First-principles data

CdHg2S3 (Imm2), (010) surface, 12.4 Å film; r2SCAN; electron affinity χ: 5.00 eV